Formula  Case  Functional  Remark  Result
low-density a-InGaZnO₄ model with ρ = 4.75 g·cm⁻³  Zn atom (bonded to 3 O; 3.21 Å from the defect) at an O vacancy holding one H (charge +1; as H on metal; the missing O was bonded to 1 In and 2 Ga; nearest metals In at 2.0 Å, Ga at 2.7 Å, Ga at 2.9 Å, Zn at 3.2 Å and Zn at 3.3 Å)  HSE06 on r2SCAN geometries  such values missed their lab check; a learned potential made the glass; includes a lasting rearrangement of the glass  ⁶⁷Zn quadrupolar coupling constant C_Q 44.3 MHz
amorphous In-Zn-O with In:Zn = 5:1  Zn atom (bonded to 5 O; 2.52 Å from the defect) at interstitial H (charge -1; as a hydroxyl; nearest metals Zn at 2.5 Å, In at 2.6 Å, In at 2.8 Å, In at 2.9 Å and In at 2.9 Å)  HSE06 on r2SCAN geometries  such values missed their lab check; a learned potential made the glass; it may ionize in a larger cell; metals trap two of the electrons, and in HSE06 such forms are almost never as stable as charge +1; includes a lasting rearrangement of the glass; the sign means little, as η is near 1  ⁶⁷Zn quadrupolar coupling constant C_Q -13.1 MHz
a-In–Ga–Zn–O with cation ratio In:Ga:Zn = 2:1:1  Zn atom (bonded to 3 O and 1 H; to 4 O without the defect; 1.85 Å from the defect) at an O vacancy holding one H (charge +1; as H on metal; the missing O was bonded to 1 Ga and 2 Zn; nearest metals Ga at 1.9 Å, Zn at 2.0 Å, Zn at 2.8 Å, Zn at 3.0 Å and Zn at 3.3 Å)  LAK on r2SCAN geometries  such values missed their lab check; a learned potential made the glass; the sign means little, as η is near 1  ⁶⁷Zn quadrupolar coupling constant C_Q 29.4 MHz
a-In–Ga–Zn–O with cation ratio In:Ga:Zn = 1:1:4  Zn atom (bonded to 4 O; 2.27 Å from the defect) at an O vacancy (charge +2; the missing O was bonded to 1 In, 1 Ga and 1 Zn; nearest metals Ga at 1.9 Å, In at 2.1 Å, Zn at 2.3 Å, Zn at 3.2 Å and Zn at 3.3 Å)  LAK on r2SCAN geometries  such values missed their lab check; a learned potential made the glass; includes a lasting rearrangement of the glass  ⁶⁷Zn quadrupolar coupling constant C_Q 17.7 MHz
a-In–Ga–Zn–O with cation ratio In:Ga:Zn = 3:1:1  Zn atom (bonded to 4 O at 1.92 to 2.03 Å), defect-free, quenched sample 3  r2SCAN with semicore states  such values missed their lab check; a learned potential made the glass; the sign means little, as η is near 1  ⁶⁷Zn quadrupolar coupling constant C_Q 11.3 MHz
amorphous Ga-Zn-O with Ga:Zn = 1:5  Zn atom (neighbours O at 1.96 and 1.96 Å; H at 1.62 and 1.72 Å; nearest metal Zn at 2.75 Å; 1.62 Å from the defect) at an O vacancy holding two H (charge 0; as two H on metals; the missing O was bonded to 4 Zn; nearest metals Zn at 1.7 Å, Zn at 1.8 Å, Zn at 2.8 Å, Zn at 2.9 Å and Zn at 3.7 Å)  LAK on r2SCAN geometries  such values missed their lab check; a learned potential made the glass  ⁶⁷Zn quadrupolar coupling constant C_Q -16.4 MHz; electric-field-gradient (EFG) asymmetry η 0.43
a-In–Ga–Zn–O with cation ratio In:Ga:Zn = 5:1:6  Zn atom (bonded to 4 O; 2.42 Å from the defect) at an O vacancy holding two H (charge 0; as two H on metals; the missing O was bonded to 3 In; nearest metals In at 2.0 Å, In at 2.4 Å, In at 2.5 Å, In at 2.6 Å and In at 3.1 Å)  DFT-r2SCAN  such values missed their lab check; a learned potential made the glass; includes a lasting rearrangement of the glass  ⁶⁷Zn quadrupolar coupling constant C_Q 23.5 MHz; electric-field-gradient (EFG) asymmetry η 0.27
a-In–Ga–Zn–O with cation ratio In:Ga:Zn = 1:3:2  Zn atom (neighbours O at 1.94, 1.94, 1.98 and 2.07 Å; nearest metal Ga at 2.97 Å; 2.38 Å from the defect) at interstitial H (charge +1; as a hydroxyl; nearest metals Zn at 2.4 Å, Zn at 2.5 Å, In at 2.6 Å, Zn at 2.7 Å and Zn at 3.0 Å)  LAK on r2SCAN geometries  such values missed their lab check; a learned potential made the glass  ⁶⁷Zn quadrupolar coupling constant C_Q -18.6 MHz; electric-field-gradient (EFG) asymmetry η 0.77
amorphous In-Zn-O with In:Zn = 1:3  Zn atom (bonded to 4 O; 2.68 Å from the defect) at an O vacancy holding one H (charge +1; as H on metal; the missing O was bonded to 1 In and 3 Zn; nearest metals Zn at 1.7 Å, In at 2.1 Å, Zn at 2.2 Å, Zn at 2.5 Å and Zn at 3.1 Å)  DFT-r2SCAN  such values missed their lab check; a learned potential made the glass  ⁶⁷Zn quadrupolar coupling constant C_Q 14.7 MHz; electric-field-gradient (EFG) asymmetry η 0.45
a-In–Ga–Zn–O with cation ratio In:Ga:Zn = 1:1:2  Zn atom (bonded to 4 O; 3.39 Å from the defect) at interstitial H (charge -1; as H on metal; nearest metals Zn at 1.7 Å, In at 2.0 Å, Zn at 2.5 Å, Ga at 3.1 Å and Zn at 3.1 Å)  HSE06 on r2SCAN geometries  such values missed their lab check; a learned potential made the glass; usually not the lowest form at this charge  ⁶⁷Zn quadrupolar coupling constant C_Q 30.3 MHz
amorphous Ga-Zn oxide (Ga:Zn = 1:2)  Zn atom (bonded to 4 O at 1.95 to 2.05 Å), defect-free, quenched sample 1  LAK on r2SCAN geometries  such values missed their lab check; a learned potential made the glass; the sign means little, as η is near 1  ⁶⁷Zn quadrupolar coupling constant C_Q -20.5 MHz
amorphous In-Ga-Zn oxide (In:Ga:Zn = 1:3:6)  Zn atom (bonded to 5 O at 1.97 to 2.47 Å), defect-free, quenched sample 1  LAK on r2SCAN geometries  such values missed their lab check; a learned potential made the glass  ⁶⁷Zn quadrupolar coupling constant C_Q -21.5 MHz
a-In–Ga–Zn–O with cation ratio In:Ga:Zn = 3:1:2  Zn atom (bonded to 5 O at 1.93 to 2.44 Å), defect-free, quenched sample 3  r2SCAN with semicore states  such values missed their lab check; a learned potential made the glass  ⁶⁷Zn quadrupolar coupling constant C_Q -21.0 MHz
amorphous In-Ga-Zn oxide (In:Ga:Zn = 2:1:2)  Zn atom (bonded to 4 O at 1.90 to 2.33 Å), defect-free, quenched sample 4  HSE06 on r2SCAN geometries  such values missed their lab check; a learned potential made the glass  ⁶⁷Zn quadrupolar coupling constant C_Q 30.9 MHz
amorphous In-Zn oxide (In:Zn = 1:5)  Zn atom (bonded to 5 O at 1.96 to 2.20 Å), defect-free, quenched sample 2  DFT-r2SCAN  such values missed their lab check; a learned potential made the glass  ⁶⁷Zn quadrupolar coupling constant C_Q 17.7 MHz; electric-field-gradient (EFG) asymmetry η 0.58
amorphous Ga-Zn-O with Ga:Zn = 5:1  Zn atom (bonded to 4 O and 1 H; to 5 O without the defect; 1.93 Å from the defect) at an O vacancy holding one H (charge -1; as H on metal; the missing O was bonded to 2 Ga and 2 Zn; nearest metals Ga at 1.4 Å, Ga at 1.7 Å, Ga at 2.1 Å, Ga at 3.0 Å and Ga at 3.6 Å)  DFT-r2SCAN  such values missed their lab check; a learned potential made the glass; metals trap two of the electrons, and in HSE06 such forms are almost never as stable as charge +1  ⁶⁷Zn quadrupolar coupling constant C_Q -12.1 MHz; electric-field-gradient (EFG) asymmetry η 0.79
a-In–Ga–Zn–O with cation ratio In:Ga:Zn = 5:1:3  Zn atom (bonded to 5 O at 1.99 to 2.28 Å), defect-free, quenched sample 1  DFT-r2SCAN  such values missed their lab check; a learned potential made the glass  ⁶⁷Zn quadrupolar coupling constant C_Q 17.6 MHz; electric-field-gradient (EFG) asymmetry η 0.26
amorphous In-Zn-O with In:Zn = 1:1  Zn atom (bonded to 4 O at 1.97 to 2.02 Å), defect-free, quenched sample 2  HSE06 on r2SCAN geometries  such values missed their lab check; a learned potential made the glass; the sign means little, as η is near 1  ⁶⁷Zn quadrupolar coupling constant C_Q 20.2 MHz
a-In–Ga–Zn–O with cation ratio In:Ga:Zn = 4:2:3  Zn atom (bonded to 4 O; 3.92 Å from the defect) at interstitial H (charge -1; as a hydroxyl; nearest metals Zn at 2.4 Å, Zn at 2.4 Å, Ga at 2.5 Å, Zn at 2.6 Å and Ga at 2.8 Å)  DFT-r2SCAN  such values missed their lab check; a learned potential made the glass; it may ionize in a larger cell; metals trap two of the electrons, and in HSE06 such forms are almost never as stable as charge +1  ⁶⁷Zn quadrupolar coupling constant C_Q 19.8 MHz; electric-field-gradient (EFG) asymmetry η 0.50
amorphous In-Zn oxide (In:Zn = 2:1)  Zn atom (bonded to 4 O; 3.75 Å from the defect) at an O vacancy holding one H (charge +1; as H on metal; the missing O was bonded to 3 In and 1 Zn; nearest metals Zn at 2.2 Å, In at 2.2 Å, In at 2.3 Å, In at 2.3 Å and Zn at 3.4 Å)  DFT-r2SCAN  such values missed their lab check; a learned potential made the glass  ⁶⁷Zn quadrupolar coupling constant C_Q 15.6 MHz; electric-field-gradient (EFG) asymmetry η 0.55
amorphous In-Zn oxide (In:Zn = 1:2)  Zn atom (bonded to 4 O; 2.61 Å from the defect) at interstitial H (charge +1; as a hydroxyl; nearest metals Zn at 2.4 Å, Zn at 2.6 Å, Zn at 2.6 Å, Zn at 2.6 Å and Zn at 2.7 Å)  HSE06 on r2SCAN geometries  such values missed their lab check; a learned potential made the glass; the structure isn't a minimum in HSE06  ⁶⁷Zn quadrupolar coupling constant C_Q 31.5 MHz
a-In–Ga–Zn–O with cation ratio In:Ga:Zn = 2:2:1  Zn atom (bonded to 4 O at 1.95 to 2.01 Å), defect-free, quenched sample 7  r2SCAN with semicore states  such values missed their lab check; a learned potential made the glass; the sign means little, as η is near 1  ⁶⁷Zn quadrupolar coupling constant C_Q -13.6 MHz